Simulation summary

[PET-OMat-S (machine-learned potential)] Ga2Al2AsSb3 (space group P-4m2), Zn substituting for Ga, 1 in 8: energy of substitution = 0.3 eV
[r2SCAN+SOC] MgPdGa (space group P-62m), (10-10) surface, 14.9 Å film: density of states N(E) averaged over approximately EF ± 0.2 eV = 0.328 states/eV per atom
[DD-RSH-CAM] Ga1 In1 S2 (space group C2/m): calculated band gap Eg = 2.4 eV
[DFT (r2SCAN)] W2P3 (space group C2/m), neutral P vacancy (site 1 of 3), 30-atom cell: density of states N(E) averaged over approximately EF ± 0.4 eV = 0.390 states/eV per atom
[DFT (r2SCAN)] Mo1 Ni8 (space group I4/mmm), (100) surface, 14.9 Å thick layer (remark: doubtful: it includes the strain energy of another functional's geometry): surface energy = 2.6 J/m²
[hybrid DFT (HSE06)] Ba1 H4 Ni1 Sr1 (space group Cmcm): Sr2NiH4–Ba2NiH4 mixing energy (I4/mmm endmembers as reference) = 7.739 meV/atom
[PET-OMat-S+D3(BJ) (machine-learned potential)] In1 S1 Sb1 Te2 (space group P1), neutral V_Te center (site 2 of 4), 30-atom supercell, referenced to the pure elements: ΔEf = 1.0 eV
[r2SCAN+SOC] SrRh2Sn2 (space group P4/nmm), (100) surface, 6.8 Å film: work function = 3.8 eV
[PBE0] chalcopyrite ZnSnAs2 (space group I-42d): calculated largest gap near EF = 1.257 eV, calculated energy gap between occupied and unoccupied states = 1.257 eV [measured: band gap 0.73 eV (chalcopyrite, at Γ)]
[HSEsol] Al3 In1 P3 Sb1 (space group R3m), (11-20) surface, 10.1 Å thick layer: ionisation energy = 5.4 eV
[vdW-DF2] Co2 Ru1 Sc3 Sn3 (space group P-62m), (10-10) surface, 6.4 Å thick layer: work function = 3.5 eV
[DFT (PBEsol)] yttrium indium oxide (YInO3) (space group P63cm), Cu_In center, 1 of 6 replaced: energy of substitution = 3.3 eV